Calculations on Ti<sub>7</sub>WCo<sub>16</sub>Si<sub>8</sub> (Fm-3m, cubic) with r2SCAN yield a magnetic moment of 0.56 μ_B/atom.

With PBEsol, we obtain for Be<sub>2</sub>As<sub>2</sub>O<sub>7</sub> (P-1, triclinic) a crystal density of 4.81 g cm⁻³ and an energy relative to competing phases of 47 meV atom⁻¹.

Calculations on VPd2Au (I4/mmm) with LDA yield a bulk modulus B of 222 GPa.

With GW (G0W0 from HSE06), we obtain for K2Ba(O2)2 (I4/mmm) a calculated E<sub>g</sub> of 2.39 eV.

Calculations on Ta<sub>6</sub>Nb<sub>5</sub>Ir (Immm, orthorhombic) with r2SCAN yield a magnetic moment of 0.00 μ_B/atom.

With r2SCAN, we obtain for Nb<sub>6</sub>Mn<sub>6</sub>Si<sub>4</sub>BAs (P-62m, hexagonal) a formation enthalpy of -0.57 eV per atom.

Calculations on KSr7Ti5V3N16 (P4mm) (double counting: fixed, bands: r2scan, kelvin: 600) with r2SCAN+DMFT at 600 K with a fixed double counting, paramagnetic yield a DMFT spectral gap in the paramagnetic state of 0.0 eV, a largest dynamically screened local magnetic moment along a single axis in the paramagnetic phase (DMFT) of 0.63 Bohr magnetons and a largest DMFT instantaneous on-site magnetic moment (z component) of 1.67 Bohr magnetons.

Calculations on CoGaHfS5 (P-1) with r2SCAN+rVV10 yield an atomic volume of 19.0 Å3/atom.

With r2SCAN+rVV10, we obtain for Nb<sub>2</sub>MoO<sub>7</sub> (P2<sub>1</sub>/c, monoclinic) a crystal density of 5.63 g cm⁻³, an energy relative to competing phases of 4 meV atom⁻¹, a cohesive energy of 6.64 eV per atom and a DOS at the Fermi level of 0.07 per eV per atom.

Calculations on HfFe<sub>3</sub>Ag<sub>2</sub>As<sub>4</sub> (Pm, monoclinic) with r2SCAN+rVV10 yield a maximum local magnetic moment of 2.95 Bohr magnetons, a magnetisation μ<sub>0M</sub> of 0.10 T, an absolute DOS spin polarization at E<sub>F</sub> of 0.00 % and a ferromagnetic stabilization energy relative to the lowest competing magnetic order of -45 meV per magnetic atom.

With r2SCAN, we obtain for MoSi (Pm-3m) (remark: the magnetic order is undecided) a magnetic moment of 0.09 μ_B/atom.

With r2SCAN, we obtain for Nb4Cr3Cu3 (P4/mmm) a crystal density of 7.72 g cm⁻³, an energy relative to competing phases of 359 meV atom⁻¹, a cohesive energy of 4.44 eV per atom and a DOS at the Fermi level of 0.53 per eV per atom.

Calculations on CaB2SeO6 (P32) (no spin) with r2SCAN yield a crystal density of 3.30 g cm⁻³ and a cohesive energy of 5.71 eV per atom.

With r2SCAN, we obtain for Ni<sub>2</sub>CoTe<sub>2</sub> (R-3m, rhombohedral) a spin-spiral energy gain over the lowest collinear state of 0.0 meV per magnetic atom, a spin rotation per unit length along the spiral propagation direction of 0 ° per nm and an angle away from parallel or antiparallel alignment for the spiral's nearest rotating spins of 0.00 °.

With PBEsol+DMFT at 600 K with a fixed double counting, we obtain for NbCr<sub>4</sub>Al<sub>8</sub> (I4/mmm, tetragonal) (double counting: fixed, bands: pbesol, kelvin: 600) a magnetic-ion contribution to the states at the poorer edge of the DMFT gap (0 if there is no gap or a wide band sets it) of 0.00 %.

With r2SCAN+U, we obtain for BaMnCrO<sub>6</sub> (P2<sub>1</sub>/c, monoclinic) a formation enthalpy of -2.25 eV per atom.